HSE06 predicts that the neutral H interstitial in GaZn3Au4Ba2 (P-4m2, No. 115) (30-atom cell, from the pure elements) (remark: doubtful: it includes the strain energy of another functional's geometry) has a formation enthalpy of 0.16 eV.

optPBE-vdW predicts that a neutral Al self-interstitial in Al7ZnBa2 (P-4m2, No. 115) (40-atom cell, from the pure elements) (remark: doubtful: it includes the strain energy of another functional's geometry) has a formation enthalpy of 1.51 eV.

HSE06 predicts that the neutral O interstitial in IrTiP (Pnma, No. 62) (24-atom cell, from the pure elements) (remark: doubtful: it includes the strain energy of another functional's geometry) has a formation enthalpy of -0.42 eV.

HSE06 gives a neutral Mo monovacancy (15-fold site) in Fe3Mo4 (Cmmm, No. 65) (42-atom cell, Fe-rich) (remark: doubtful: it includes the strain energy of another functional's geometry) a formation enthalpy of 3.17 eV.

PET-OMat-S (machine-learned potential) gives a neutral As monovacancy in SnPd2SrAs (P4/nmm, No. 129) (30-atom cell, from the pure elements) a formation enthalpy of 1.22 eV.

PET-OMat-S (machine-learned potential) gives neutral Hg on the Zn site (site 4 of 4) in Zn2HgSeTe2 (P3m1, No. 156) (36-atom cell, from the pure elements) a formation enthalpy of 0.75 eV.

LDA predicts that neutral Se on the S site in ordered Cd0.4Zn0.6S0.2Se0.8 (C2, No. 5) (40-atom cell, from the pure elements) (remark: doubtful: it includes the strain energy of another functional's geometry) has a formation enthalpy of 0.51 eV.

HSE06 gives a neutral Zr monovacancy in Ga9Zr2Y (P4/mmm, No. 123) (24-atom cell, from the pure elements) (remark: doubtful: it includes the strain energy of another functional's geometry) a formation enthalpy of 2.16 eV.

r²SCAN predicts that neutral Al on the Pt site (12-fold site) in AlPdPt2 (Fmmm, No. 69) (32-atom cell, from the pure elements) has a formation enthalpy of -1.20 eV.

HSE06 predicts that the neutral H interstitial in CsCl-type PdCa (Pm-3m, No. 221) (32-atom cell, Ca-rich) (remark: doubtful: it includes the strain energy of another functional's geometry) has a formation enthalpy of -0.46 eV.

PBEsol gives a neutral Ta-on-Rh antisite in Ta3Rh (Pm-3n) (32-atom cell, Rh-rich) a formation enthalpy of 1.84 eV.

r²SCAN gives a neutral O monovacancy (next to 2 Rh) in RhBa4O6 (I4/mmm, No. 139) (33-atom cell, from the pure elements) a formation enthalpy of 2.91 eV.

PET-OMAD-S (machine-learned potential) gives neutral Pt on the Y site in BiPt2Y2 (P4/mbm, No. 127) (30-atom cell, from the pure elements) a formation enthalpy of 3.04 eV.

PBEsol+D3(BJ) gives neutral Bi on the Na site (site 1 of 2) in InBiNa2Se4 (P2/m, No. 10) (32-atom cell, from the pure elements) (remark: doubtful: it includes the strain energy of another functional's geometry) a formation enthalpy of 2.20 eV.

r²SCAN predicts that a neutral N monovacancy in Au2Sr4N (I4/mmm, No. 139) (35-atom cell, from the pure elements) has a formation enthalpy of 1.48 eV.

rMS-RPBEl gives a neutral Au monovacancy in Al3AuNi4 (P4/mmm, No. 123) (32-atom cell, from the pure elements) (remark: doubtful: it includes the strain energy of another functional's geometry) a formation enthalpy of 1.98 eV.

rVV10 predicts that a neutral S monovacancy (site 2 of 3) in Sn2Hf3S3Se7 (P3m1, No. 156) (45-atom cell, from the pure elements) (remark: doubtful) has a formation enthalpy of 4.08 eV.

MACE-MPA-0 (machine-learned potential) predicts that a neutral In monovacancy (site 2 of 4) in AlIn2As2Sb (P1, No. 1) (24-atom cell, from the pure elements) has a formation enthalpy of 1.52 eV.

PBEsol+D3 gives a neutral Al-on-In antisite (site 4 of 4) in In5Al3As8 (P222) (32-atom cell, from the pure elements) (remark: doubtful: it includes the strain energy of another functional's geometry) a formation enthalpy of -0.26 eV.

PBEsol predicts that the neutral H interstitial in NiMg5O6 (C2/m, No. 12) (36-atom cell, from the pure elements) has a formation enthalpy of 1.36 eV.

PBEsol gives a neutral O monovacancy in OsCoAcO6 (P312, No. 149) (27-atom cell, from the pure elements) (remark: doubtful) a formation enthalpy of 3.23 eV.

LDA gives a neutral Cu-on-Sc antisite in ScNi4Cu (F-43m) (24-atom cell, from the pure elements) (remark: doubtful: it includes the strain energy of another functional's geometry) a formation enthalpy of 3.66 eV.

rev-vdW-DF2 gives neutral N on the P site (site 2 of 2) in In3N2P (R3, No. 146) (24-atom cell, from the pure elements) (remark: doubtful: it includes the strain energy of another functional's geometry) a formation enthalpy of -0.25 eV.

BEEF-vdW gives the neutral H interstitial in PtLa2Si2 (C2/m, No. 12) (30-atom cell, from the pure elements) (remark: doubtful: it includes the strain energy of another functional's geometry) a formation enthalpy of -0.55 eV.